DFT results

Compound  Space group  System  Theory  Remark  Smallest-magnitude principal value of the ¹¹B hyperfine tensor [MHz]  ¹¹B principal hyperfine component A_2 (intermediate in magnitude) [MHz]  Largest-magnitude principal value of A(¹¹B) [MHz]  Core spin-polarisation contribution to the ¹¹B Fermi contact term [MHz]
BN  F-43m  C-vacancy pair (C_N–V_B), charge 0, spin 1, about C3v symmetry, nucleus: B with 3 N at 1.55 to 1.59 Å and 1 C at 1.56 Å, 3.04 Å from the atom with the most spin, mean of 3 alike  HSE06  in a test radical the isotropic part was over 25% off the all-electron value  0.84  1.18  2.65  -0.33